| Crystal | Symmetry | Theory | Calculated minimum direct energy gap [eV] |
|---|---|---|---|
| tetragonal InGaSrS4 | P4/nbm, #125 | GGA-PBEsol | 2.552 |